We ran r2SCAN meta-GGA on GeMg3N (space group Pm-3m) and found that its shear modulus is 49.5 GPa, its Young's modulus is 125 GPa, its Poisson ratio is 0.26, its density is 3.48 g/cm³, its hydrostatic bulk modulus is 87.3 GPa and its universal anisotropy index is 1.1.
We ran r2SCAN+rVV10 on Bi5InNb3 (space group P6/mmm) and found that its quadrupole coupling size (In) is 26.0 MHz and its highest NQR line (In) is 4.33 MHz.
We ran r2SCAN meta-GGA on SrPt2Al (space group Pnma) and found that its electrons per atom (filled shells, Pt 5d) is 9.3, its band centre from the Fermi level (filled shells, Pt 5d) is -3.08 eV, its electrons per atom (filled shells, Al 3p) is 2.1 and its band centre from the Fermi level (filled shells, Al 3p) is -3.59 eV.
When Cu4P10Pb (space group R3m) is calculated with r2SCAN meta-GGA, the shear modulus is 54.6 GPa, the Young's modulus is 133 GPa, the Poisson ratio is 0.22, the density is 4.60 g/cm³, the hydrostatic bulk modulus is 78.2 GPa and the universal anisotropy index is 0.63.
When Al6FeGe2 (space group P-62m) is calculated with r2SCAN meta-GGA, the calculated band gap is 0.00 eV.
When Ca2NiO6W (space group P21/c) is calculated with r2SCAN+U, the electron density of states mass is 2.9 m_e, the effective density of conduction states at 300 K is 1.3e+20 per cm³, the distance to the next conduction band of its spin is 0.03 eV, the hole mass is 5.0 m_e, the hole density of states mass is 8.8 m_e and the effective density of valence states at 300 K is 6.6e+20 per cm³.
When Ca3Pa2MgP6 (space group C2/m) is calculated with r2SCAN meta-GGA, the volume is 23.4 Å³ per atom.
We ran r2SCAN meta-GGA on Ag2BaSn2 (space group P4/nmm) and found that its interband ε2 (0.5 eV) is 43, its interband ε2 (0.75 eV) is 26, its interband ε2 (1 eV) is 29, its interband ε2 (1.25 eV) is 17, its interband ε2 (1.5 eV) is 12 and its interband ε2 (2 eV) is 7.4.
When OsBe4Si (space group F-43m) is calculated with r2SCAN meta-GGA, the nearest neighbours (Be–Be) is 2.12 Å, the nearest neighbours (Be–Si) is 2.49 Å and the nearest neighbours (Os–Be) is 2.49 Å.
We ran r2SCAN+rVV10 on C16H20MnN6O8 (space group P-1) and found that its other spins edge below the valence band top is 1.07 eV and its other spins edge above the conduction band bottom is 0.02 eV.
When C10H8CdClN3S (space group P-1) is calculated with r2SCAN+rVV10, the mean electron effective mass is 3.40 electron masses.
We ran r2SCAN meta-GGA on Ag6CaSr2 (space group P6/mmm) and found that its plasma frequency is 5.19 eV, its rms Fermi velocity is 8.68 ×10⁵ m/s, its resistivity times mean free path is 16.4 ×10⁻¹⁶ Ω m², its lowest plasma frequency is 4.22 eV, its highest plasma frequency is 5.61 eV and its resistivity times mean free path along best axis is 14.3 ×10⁻¹⁶ Ω m².
We ran r2SCAN shifted to the HSE06 gap on CuLi3Nb4O12 (space group P1) and found that its calculated onset above band gap is 0.03 eV, its onset of direct absorption at 10 per μm is 2.83 eV, its direct absorption at 589 nm is 0.00 per μm and its efficiency of an ideal solar cell 0.5 μm thick by direct absorption is 9.9 %.
When CaSbSn2 (space group P4/mmm) is calculated with r2SCAN+rVV10, the mean Bader charge (Ca) is 1.35 e, the mean Bader charge (Sn) is -0.25 e and the mean Bader charge (Sb) is -0.85 e.
When TlSrNpBr6 (space group P-31c) is calculated with r2SCAN+rVV10 shifted to the HSE06 gap, the refractive index at long wavelengths is 1.78, the electronic permittivity is 3.16, the refractive index at 589 nm is 1.81, the birefringence at long wavelengths is 0.042, the birefringence at 589 nm is 0.048 and the Abbe number is 33.
We ran r2SCAN+rVV10 on Cl6Cs2PdZn (space group I4/mmm) and found that its energy above hull is 39 meV/atom, its cohesive energy is 3.17 eV/atom and its density is 4.01 g/cm³.
When Sc2RuSn2 (space group C2/m) is calculated with r2SCAN meta-GGA, the nearest neighbours (Ru–Sn) is 2.60 Å and the nearest neighbours (Sc–Ru) is 2.83 Å.
We ran r2SCAN meta-GGA on CoPtRh2 (space group P4/mmm) and found that its unscreened plasma energy of free electrons is 6.99 eV, its least unscreened plasma energy over polarisations is 6.64 eV, its plasmonic quality −ε1/ε2 at 633 nm is 0.76, its sunlight absorbed by an opaque piece is 23 %, its daylight through a 10 nm film is 13 % and its width of hyperbolic range is 0.00 eV.
We ran r2SCAN meta-GGA on NiPtY (space group Imma) and found that its bulk modulus is 155 GPa.
We ran r2SCAN meta-GGA on InPd2Yb2 (space group P4/mbm) (remark: metallic, and in good metals electrons carry most of the heat) and found that its bulk over shear modulus is 2.49, its longitudinal sound speed is 3.39 km/s, its transverse sound speed is 1.73 km/s, its mean sound speed is 1.94 km/s, its Debye temperature is 207 K and its minimum lattice thermal conductivity is 0.49 W/(m K).
When LiO4PdTl (space group Imma) is calculated with r2SCAN shifted to the HSE06 gap, the refractive index at 589 nm (along a) is 2.60, the refractive index at 589 nm (along b) is 2.42 and the refractive index at 589 nm (along c) is 2.45.
When V2FePtN (space group P4/mmm) is calculated with r2SCAN meta-GGA, the states at Fermi level with spin-orbit coupling is 0.76 per eV per atom and the cohesive energy with spin-orbit coupling is 5.44 eV/atom.
We ran r2SCAN meta-GGA on LaOS2Sn (space group P4/nmm) and found that its interband ε2 (0.5 eV) is 0.93, its interband ε2 (0.75 eV) is 0.92, its interband ε2 (1 eV) is 0.89, its interband ε2 (1.25 eV) is 2.0, its interband ε2 (1.5 eV) is 3.7 and its interband ε2 (2 eV) is 5.0.
When C9H14N2O7 (space group P21) is calculated with r2SCAN+rVV10, the formation energy is -0.53 eV per atom.